Calculated properties

At the r2SCAN meta-GGA level, HfSi3 [Cmmm, No. 65] shows a theoretical density of 6.76 g/cm^3, an E_coh per atom of 5.40 eV per atom and an electronic density of states at the Fermi level N(E_F) of 0.207 per eV per atom.
According to r2SCAN meta-GGA, IrB [Cmcm, No. 63] has a theoretical density of 16.32 g/cm^3, an E_coh per atom of 6.75 eV per atom and an electronic density of states at the Fermi level N(E_F) of 0.177 per eV per atom.
According to r2SCAN meta-GGA, Ta2ZnO6 [P-31m, No. 162] has a theoretical density of 8.34 g/cm^3 and an E_coh per atom of 6.52 eV per atom.
At the r2SCAN meta-GGA level, Al3CuZr [P4/mmm, No. 123] shows a theoretical density of 4.80 g/cm^3, an energy above the convex hull of competing phases of 59 meV atom⁻¹, an E_coh per atom of 4.50 eV per atom and an electronic density of states at the Fermi level N(E_F) of 0.27 per eV per atom.
According to r2SCAN meta-GGA, Sn2VNb4Ge [I4/mcm, No. 140] has a theoretical density of 8.52 g/cm^3, an energy above the convex hull of competing phases of 8 meV atom⁻¹, an E_coh per atom of 5.42 eV per atom and an electronic density of states at the Fermi level N(E_F) of 0.38 per eV per atom.
According to r2SCAN meta-GGA, Ru2LaP [Cmcm, No. 63] has a theoretical density of 8.47 g/cm^3, an E_coh per atom of 5.80 eV per atom and an electronic density of states at the Fermi level N(E_F) of 0.446 per eV per atom.
According to r2SCAN+rVV10, vacancy-ordered double perovskite SnRb2Br6 has a theoretical density of 4.30 g/cm^3, an energy above the convex hull of competing phases of -103 meV atom⁻¹ and an E_coh per atom of 2.96 eV per atom.
At the r2SCAN+rVV10 level, LaCrSe3 [Pnma] shows a theoretical density of 6.34 g/cm^3, an energy above the convex hull of competing phases of -27 meV atom⁻¹ and an E_coh per atom of 4.84 eV per atom.
At the r2SCAN meta-GGA level, Al6Cu [Cmcm, No. 63] shows a theoretical density of 3.41 g/cm^3, an energy above the convex hull of competing phases of 104 meV atom⁻¹, an E_coh per atom of 3.62 eV per atom and an electronic density of states at the Fermi level N(E_F) of 0.38 per eV per atom.
According to r2SCAN meta-GGA, Mg2NbGa2B4 [P-3m1] has a theoretical density of 4.88 g/cm^3, an energy above the convex hull of competing phases of 72 meV atom⁻¹, an E_coh per atom of 4.80 eV per atom and an electronic density of states at the Fermi level N(E_F) of 0.29 per eV per atom.
According to r2SCAN meta-GGA, Zn4Cu2Ru2La3 [Immm, No. 71] has a theoretical density of 7.79 g/cm^3, an E_coh per atom of 3.72 eV per atom and an electronic density of states at the Fermi level N(E_F) of 0.495 per eV per atom.
At the r2SCAN+rVV10 level, ScO2H [Pnma, No. 62] shows a theoretical density of 3.09 g/cm^3, an energy above the convex hull of competing phases of 15 meV atom⁻¹ and an E_coh per atom of 5.91 eV per atom. Measurements on ScO2H (orthorhombic, Cmcm) find a density of 3020 kg/m³.